DFT results

Ti6AlSi (0001) (space group P-6m2), terminated by Ti3Si over Ti3Al by r2SCAN => work function 4.23 eV